Computed values

The band of the bend of SiH bonded to Ge and two Si (2 modes per cell) at the reacting site after the step SiH2Cl2(g) → SiHCl2* + H* (at the two atoms of one dimer (bare Si and bare Ge)) on Si(001)-2×1 surface without adsorbates (slab model with a cell area of 2.4 nm²) was studied in r2SCAN+rVV10 (remark: the product may have lower forms), where its harmonic wavenumber (intensity-weighted mean) equals 616 cm-1 and its harmonic wavenumber with D in place of H equals 458 cm-1.
The band of the O-H stretch of hydrogen-bonded OH bonded to Si (one mode per cell) at the reacting site before the step O-H* + (O)2HfCl2* → (O)3HfCl* + HCl (earlier: HfCl4 binds at O-H and loses Cl as HCl, then the grafted group loses Cl as HCl to another O-H) on amorphous SiO$_{2}$ with 4.1 OH/nm² (slab model with a cell area of 1.5 nm²) was studied in rev-vdW-DF2 (remark: such values missed their lab check in r2SCAN+rVV10; one small patch, and a learned potential made the glass), where its harmonic wavenumber equals 3472 cm-1.